Calculated properties

HSE06 gives In2AlGaAs2Sb2 in Pm, No. 6 (+3% (001) biaxial strain) a theoretical minimum vertical band gap of 0.205 eV. r2SCAN50 gives In5AlP4As2 in P3m1, No. 156 a theoretical minimum vertical band gap of 3.682 eV. evGW@r2SCAN predicts that HgZnTe2 in P-4m2, No. 115 (-3% (001) biaxial strain) has a theoretical minimum vertical band gap of 0.945 eV. HSE06 predicts that Ge2ZrTiO8 in Cmm2 (on the lattice of Hf2ZrTiO8) has a theoretical minimum vertical band gap of 3.306 eV.